| Formula | Space group | Theory | Average DOS within approximately ±0.2 eV of the Fermi level [states/eV per atom] | Mean carrier speed at the Fermi energy [10⁵ m/s] |
|---|---|---|---|---|
| La2RhAu | R3m | DFT (LDA) | 0.582 | 3.176 |